DFT results

[B1WC] FeRuZrGe in F-43m: theoretical smallest direct gap = 1.250 eV
[HSE06+D3(BJ)] Cu2N2C2SO in Pm: theoretical smallest direct gap = 3.478 eV, hole mass (harmonic mean over directions) = 0.975 m_e
[r2SCAN] CdScCsCl6 in P312: theoretical smallest direct gap = 4.211 eV
[GW (G0W0 from r²SCAN)] C3H20Cl2N2O5Pt in P-1, pressurized to 1 GPa: theoretical smallest direct gap = 4.704 eV
[vdW-DF] Ag3AsSe3 in R3c, ε_biax = -1.5% in the (0001) plane: theoretical smallest direct gap = 1.257 eV
[r²SCAN+D3(BJ)] Zn5MgSeTe5 in P3m1: theoretical smallest direct gap = 1.871 eV
[HSE06] Cd6S5Se in R3m, pressurized to 0.5 GPa: theoretical smallest direct gap = 1.765 eV
[HSE06] scheelite-type WBaO4 in I41/a, +2% biaxial strain parallel to (100), zero out-of-plane strain: theoretical smallest direct gap = 6.353 eV, energy relative to the unstrained cell = 4.507 meV/atom, mean in-plane stress, positive in tension = 2.334 GPa
[HSE06+D3(BJ)] C6H10INO2 in P-1, pressurized to 2 GPa: theoretical smallest direct gap = 5.002 eV
[HSE06+D3(BJ)] C6H4BrNO in P21: theoretical smallest direct gap = 2.223 eV
[r2SCAN] TiZn2Te4 in I-42m: theoretical smallest direct gap = 1.068 eV
[SCAN+rVV10] C7H9NO2S in P1, pressurized to 3 GPa: theoretical smallest direct gap = 4.134 eV
[HSE06] AgYBa2O4 in P4/mmm, pressurized to 20 GPa: theoretical smallest direct gap = 2.626 eV
[r²SCAN0] ZnTl2S2 in Ibam: theoretical smallest direct gap = 2.776 eV
[HSE06+D3] SnAl2MgO6 in P-3m1: theoretical smallest direct gap = 1.652 eV, median energy of the optical transitions = 12.75 eV
[N12-SX] ordered BaS0.2Se0.8 in Immm: theoretical smallest direct gap = 3.034 eV
[HSE06] SnC2O4 in C2/c, -1.5% biaxial strain in the (001) plane: theoretical smallest direct gap = 3.725 eV
[mBEEF] RhInF6 in R-3: theoretical smallest direct gap = 2.353 eV
[PBE0] PCl2 in P-1: theoretical smallest direct gap = 4.291 eV
[r²SCANh] Zn5CdSe4Te2 in P31m, with the lattice vectors of MgZn5Se4Te2: theoretical smallest direct gap = 1.991 eV
[LDA] BaSr2MgSb2O in I4mm: theoretical smallest direct gap = 0.701 eV
[HSE06+D3] C20H16Br2 in P-1, pressurized to 1.5 GPa: theoretical smallest direct gap = 4.247 eV
[GW (G0W0 from r²SCAN)] C7H8N4S in P21, pressurized to 2 GPa: theoretical smallest direct gap = 4.768 eV
[rVV10] CO2 in P42/mnm: theoretical smallest direct gap = 6.671 eV